Formula; Symmetry; Case; Functional; Volume [Å³ per atom]
SnNiCs2Br6; Fm-3m; -; r2SCAN+rVV10; 32.1
Na2NiS2; Cmc21; -; r2SCAN+rVV10; 18.3
ScOBr·H2O; P21/m; -; r2SCAN+rVV10; 13.7
TcMnBr2Cl4; C2; -; r2SCAN+U; 27.3
Rb2Pd3Se4; Fmmm; -; r2SCAN+rVV10; 26.4
RbPbBr3; Pnma; -; r2SCAN; 36.1
Li2TiVO4; P4122; no spin; r2SCAN+U; 8.6
NaF2; P-1; -; r2SCAN+rVV10; 12.8
Ruddlesden-Popper SnSr2O4; I4/mmm; -; r2SCANh; 14.7
BiPbCa6O2; Fm-3m; -; r2SCAN; 22.7
AlFeMn6Si2; Cmcm; -; r2SCAN; 12.9
YLa2Ge6; Amm2; -; r2SCAN; 23.2